Compound; Space group; System; Theory; Result
AlN; P63mc; ordered alloy with As on 1 of 8 N sites, wurtzite structure, neutral Al8N7As cell of symmetry P3m1, in shear on (10-10) along [-12-10], other stresses relaxed; r2SCAN; "volumetric strain at a shear strain of 17.5% -1.3 %; volumetric strain at a shear strain of 19.2% -1.6 %; volumetric strain at a shear strain of 21% -2.0 %; volumetric strain at a shear strain of 24.5% -2.5 %; volumetric strain at a shear strain of 28% -2.8 %"
Si; Fd-3m; ordered alloy with Sn on 1 of 8 Si sites, neutral Si7Sn cell of symmetry P-43m, in shear on (111) along [11-2], other stresses relaxed; r2SCAN; "volumetric strain at a shear strain of 21% -1.6 %; volumetric strain at a shear strain of 24.5% -2.2 %; volumetric strain at a shear strain of 28% -2.9 %; volumetric strain at a shear strain of 31.5% -3.7 %; volumetric strain at a shear strain of 35% -4.7 %"